[RPBE on rescaled r2SCAN geometries] TiN (titanium mononitride) (space group #225), cleavage along a (100) plane decorated with C interstitials, 1 C per 4 primitive 2D cells (2.79 nm⁻²), neutral cell, cleavage plane between layers 2.12 Å apart, both faces expose Ti and N (remark: not checked against measurements; on the face the guest exchanges with a host atom): change in relaxed work of separation per C atom (bulk-to-surface segregation energy, negative if embrittling) = -3.64 eV, relative shift of the relaxed separation work from the pure-crystal value = -78.2 %, relaxed W_sep (total for the two surfaces) = 0.446 J/m2